Calculated properties

compound	space group	theory	remark	result
thallium thorium iodide (Tl6ThI10)	#2	HSE06	-	theoretical band gap 3.1 eV
manganese vanadium fluoride (Mn2VF6)	#162	r2SCAN+U	-	largest atomic moment 4.27 μB; magnetisation 0.72 T; lead of parallel spins over the best other order -8 meV per magnetic atom
manganese chloride (MnCl2)	#224	r2SCAN+U+rVV10	-	net magnetic moment 0.0 μB/atom
Ca(OH)Cl	P63mc	r2SCAN+rVV10	-	density 2.46 g/cm³; energy above competing phases -65 meV/atom; cohesive energy 4.58 eV/atom
GdO(OH)	P21/m	PBE	-	largest atomic moment 6.80 μB; magnetisation 0.00 T; lead of parallel spins over the best other order -7 meV per magnetic atom
calcium copper fluoride (CaCuF4)	#140	r2SCAN	-	theoretical band gap 2.3 eV
KEuAlNbO6	#1	r2SCAN	the magnetic order is undecided	net magnetic moment 0.6 μB/atom
WNi2Ir	Pmmn	r2SCAN	-	volume 13 Å³/atom
MnIr	P63/mmc	PBE	-	formation energy -0.1 eV/atom
magnesium cobalt germanide (MgCoGe)	#129	r2SCAN	-	density 5.69 g/cm³; cohesive energy 3.65 eV/atom; states at Fermi level 0.412 per eV per atom
Li3SbS4	#215	r2SCAN	-	density 2.59 g/cm³; cohesive energy 3.36 eV/atom
cesium gold arsenide (Cs3Au3As2)	#166	r2SCAN+rVV10	-	density 7.32 g/cm³; energy above competing phases -56 meV/atom; cohesive energy 3.08 eV/atom
Sr3Fe2O5Br2	#139	r2SCAN linear response	-	magnon bandwidth by linear response 127 meV; Curie-Weiss temperature by linear response -1184 K; magnon speed by linear response 45.8 km/s
zinc beryllium oxide (ZnBe4O5)	#33	HSE06	-	net magnetic moment 0.0 μB/atom
ZnAl2Se4	I-4	r2SCAN+rVV10	-	net magnetic moment 0.0 μB/atom
potassium nickel selenide (K2Ni3Se4)	#70	HSE06	-	theoretical band gap 1.6 eV